At the r2SCAN shifted to the HSE06 gap with spin–orbit coupling level, Na5Bi(P2O7)2 (space group P-1) shows a static refractive index n(0) of 1.66, an electronic contribution to the dielectric constant of 2.75, an index of refraction at 589 nm of 1.68, a long-wavelength Δn of 0.029, a birefringence at 589 nm of 0.033 and an Abbe number (ν_d) of 42.
According to r2SCAN shifted to the HSE06 gap, monoclinic KNaNpO₃ (space group P2₁/m) has a static refractive index n(0) of 1.84, an electronic contribution to the dielectric constant of 3.40, an index of refraction at 589 nm of 1.90, a long-wavelength Δn of 0.159, a birefringence at 589 nm of 0.215 and an Abbe number (ν_d) of 14.
At the r2SCAN+U+rVV10 shifted to the HSE06 gap level, monoclinic KMnVBr₆ (space group C2/c) shows a static refractive index n(0) of 1.87, an electronic contribution to the dielectric constant of 3.51, an index of refraction at 589 nm of 1.96, a long-wavelength Δn of 0.042, a birefringence at 589 nm of 0.088 and an optical absorption edge at 1 μm⁻¹ (direct transitions only) of 2.37 eV.
At the r2SCAN shifted to the HSE06 gap level, chantalite (CaAl₂SiO₄(OH)₄) shows a static refractive index n(0) of 1.63, an electronic contribution to the dielectric constant of 2.65, an index of refraction at 589 nm of 1.64, a long-wavelength Δn of 0.022, a birefringence at 589 nm of 0.022 and an Abbe number (ν_d) of 79.
According to r2SCAN shifted to the HSE06 gap, ReO3-type MoO₃ (space group Pm3̄m) has a static refractive index n(0) of 3.11, an electronic contribution to the dielectric constant of 9.70, an index of refraction at 589 nm of 4.42, an optical absorption edge at 1 μm⁻¹ (direct transitions only) of 1.94 eV, a theoretical E_onset − E_g of 1.10 eV and an optical absorption edge at 10 μm⁻¹ (direct transitions only) of 1.98 eV. As measured, MoO3 (Pnma) has a refractive index of 2.3 and an electronic permittivity of 5.7.
According to r2SCAN shifted to the HSE06 gap, orthorhombic Ga₁₀Si₂O₁₉ (space group Cmc2₁) has a static refractive index n(0) of 1.74, an electronic contribution to the dielectric constant of 3.04, an index of refraction at 589 nm of 1.77, a long-wavelength Δn of 0.009, a birefringence at 589 nm of 0.008 and an Abbe number (ν_d) of 48.
At the r2SCAN shifted to the HSE06 gap level, ZnInCrSe4 (space group Imma) shows a static refractive index n(0) of 2.92, an electronic contribution to the dielectric constant of 8.54, an index of refraction at 589 nm of 3.55, a long-wavelength Δn of 0.050, a birefringence at 589 nm of 0.043 and an optical absorption edge at 1 μm⁻¹ (direct transitions only) of 1.89 eV.
According to r2SCAN shifted to the HSE06 gap, cubic PdF₂ (space group Pa3̄) has a static refractive index n(0) of 1.97, an electronic contribution to the dielectric constant of 3.90, an index of refraction at 589 nm of 2.09, an Abbe number (ν_d) of 10, an optical absorption edge at 1 μm⁻¹ (direct transitions only) of 3.27 eV and a theoretical E_onset − E_g of 0.24 eV.